compound & symmetry & case & method & remark & result \\
\hline
GeSi5C6 & P3m1 & -1.5% uniaxial strain along [11-20] & LDA & - & hole effective mass (harmonic mean over directions) 0.588 m_e; strain energy per atom 3.492 meV/atom; axial stress under uniaxial loading (tensile positive) -7.136 GPa \\
barium magnesium phosphide (BaMg$_{2}$P$_{2}$) & #164 & under biaxial strain of +1.5% in the (0001) plane & WC & - & hole effective mass (harmonic mean over directions) 0.338 m_e; strain energy per atom 3.662 meV/atom; average of the two in-plane principal stresses (tension taken as positive) 1.631 GPa \\
hafnium titanium oxide (HfTi$_{3}$O$_{8}$) & #8 & +2% biaxial strain in (100), no Poisson relaxation & PBEsol & - & hole effective mass (harmonic mean over directions) 1.409 m_e; strain energy per atom 11.57 meV/atom; average of the two in-plane principal stresses (tension taken as positive) 7.192 GPa \\
SbScO$_{3}$ & #99 & - & r2SCAN & - & hole effective mass (harmonic mean over directions) 0.572 m_e \\
MgZn$_{3}$S$_{3}$Se & #160 & +1% [1-100] uniaxial strain & mBJ & - & hole effective mass (harmonic mean over directions) 0.591 m_e \\
scandium tantalum oxide (ScTaO$_{4}$) & #119 & +1.5% [100] uniaxial strain & r2SCAN & - & hole effective mass (harmonic mean over directions) 1.877 m_e; strain energy per atom 2.818 meV/atom; axial stress under uniaxial loading (tensile positive) 4.719 GPa \\
Si2N2O & Cmc21 & -1.2% uniaxial strain along [100] & PBE & doubtful & hole effective mass (harmonic mean over directions) 2.635 m_e \\
tin oxide (SnO) & - & sheet, +1% in-plane uniaxial strain perpendicular to the shortest lattice vector & WC & - & hole effective mass (harmonic mean over directions) 0.938 m_e; strain energy per atom -0.033 meV/atom; σ$_{2D}$ (uniaxial, tensile positive) 0.053 N/m \\